[DFT-r2SCAN] Mg2Hg2STe3 (space group R3m): density = 5.609 g/cm³, mean distance to the nearest neighbour = 2.683 Å, lattice constant a = 4.511 Å, lattice constant c = 43.57 Å, mean distance from the Mg site to its 4 nearest neighbours = 2.730 Å
[DFT-r2SCAN] intermetallic Ta7Cu6 (space group No. 166), (0001) biaxial strain, ε = +1%: volume = 15.1 Å³/atom